According to r²SCAN, the tellurium-vacancy pair (Te_As–V_Ga) in CuAu-I ordered InGaAs₂ (P-4m2) (In and Ga in alternate (001) planes (the real alloy is mostly random), charge -2, atom: In with 3 As at 2.62 to 2.63 Å and 1 Te at 2.80 Å, 2.8 Å from the defect) has a net Bader charge on In in the ground state of 0.69 e and a Bader charge difference Δq of In (defective minus pristine crystal) of -0.02 e.